Simulation summary

Task: estimate the DD-r2SCAN result for Pt substituting for Hf in ordered Hf0.5Zr0.5O2 (Pc, #7) (net spin moment: 1 μB for charge +1, 0 μB for charge 0).
Answer: configuration coordinate displacement ΔQ for the +1/0 transition 2.66 amu^½ Å and max. atomic displacement, +1/0 0.18 Å